{"compound": "gas-phase ligand-exchange reaction Al(CH3)2Cl + SnCl4 → Al(CH3)Cl2 + Sn(CH3)Cl3", "method": "PBE0-D3(BJ)//ωB97X-D3(BJ)", "remark": "not checked against measurements", "reaction enthalpy at 298 K [kJ/mol]": -87.5}
{"compound": "amorphous oxide with a metal composition of In:Ga:Zn = 3:2:1", "system": "O atom (bonded to 3 In and 1 Zn; 3.84 Å from the defect) at an O vacancy holding one H (charge +1; as H on metal; the missing O was bonded to 2 In, 1 Ga and 1 Zn; nearest metals In at 2.0 Å, In at 2.1 Å, Ga at 2.7 Å, Zn at 2.9 Å and Zn at 3.0 Å)", "method": "LAK on r2SCAN geometries", "remark": "such values missed their lab check; a learned potential made the glass", "quadrupole coupling C_Q of ¹⁷O [MHz]": 5.01}
{"compound": "monoclinic hafnium dioxide", "system": "Ba_Hf-Ba_Hf associate, charge -1, spin 1/2, about C1 symmetry, nucleus: Hf with 8 O at 2.12 to 2.32 Å, 2.32 Å from the atom with the most spin", "method": "HSE06 hybrid DFT", "remark": "this charge is never the stable one", "net spin on the atom (in its Voronoi cell) [electrons]": -0.011, "net p spin on the atom (in its PAW sphere) [electrons]": -0.001, "net d spin on the atom (in its PAW sphere) [electrons]": -0.010}
{"compound": "ordered Hf0.5Zr0.5O2", "space_group": "Pc, #7", "system": "N_O-N_O associate, polar orthorhombic phase, Hf and Zr in alternate (001) planes, charge +1, spin 1/2, on the O site with 1 Hf and 2 Zr at a mean 2.11 Å and the O site with 1 Hf and 2 Zr at a mean 2.11 Å, about C1 symmetry, nucleus: Zr with 6 O at 2.11 to 2.34 Å and 1 N at 2.19 Å, 3.03 Å from the atom with the most spin", "method": "r2SCAN on HSE06 geometries", "remark": "the isotropic part lacks core polarization; in a test radical the isotropic part was over 25% off the all-electron value", "axial ⁹¹Zr hyperfine coupling b (A∥ = a + 2b) [MHz]": -7.85}
{"compound": "cubic gallium monoarsenide", "system": "B_Ga-V_Ga associate, charge -1, Cs symmetry, local vibrational mode: the 3rd highest of 3", "method": "HSE06 at r2SCAN's lattice", "harmonic wavenumber (64-site cell, one k-point) [cm-1]": 504}
{"compound": "RuCl2(CO)3 adsorbed on Ru(0001) precovered with 13.8 Al per nm²", "system": "1.02 nm² cell", "method": "rev-vdW-DF2", "remark": "an adsorbed state may be short-lived; it may split as it lands", "net Bader charge on the adsorbate [e]": -2.79, "work function change on adsorption [eV]": 0.46, "highest harmonic wavenumber of the adsorbate [cm-1]": 2023}
{"compound": "shorted Hf0.5Zr0.5O2-based FeCAP (Pca21 phase, (111) orientation) with Pt(111) electrodes", "system": "6 cation planes thick, ordered alloy, fcc Pt strained to fit the film, abrupt single-domain model, polarization counted from cubic fluorite, with La in place of all the outermost cations and 1/2 O removed for each outermost cation at its top interface, polarized toward the top interface, at the interface that the polarization points toward", "method": "r2SCAN+rVV10", "remark": "not checked against measurements; an electrode reconstructed", "areal density of contacts from the film's O to the electrode's Pt [per nm²]": 4.4, "shortest length of contacts from the film's O to the electrode's Pt [Å]": 2.05, "mean length of contacts from the film's O to the electrode's Pt [Å]": 2.07, "areal density of contacts from the film's La to the electrode's Pt [per nm²]": 42.0, "shortest length of contacts from the film's La to the electrode's Pt [Å]": 2.94, "mean length of contacts from the film's La to the electrode's Pt [Å]": 3.61}
{"compound": "alpha-aluminium oxide", "system": "Ga_Al-V_O associate, lowest-energy structure taken separately for each charge", "method": "DD-r2SCAN", "remark": "not checked against measurements", "relaxation volume (charge -1, Fermi level at the valence band top) [Å³]": 5.8, "relaxation volume (charge -1, Fermi level at the conduction band bottom) [Å³]": -2.2}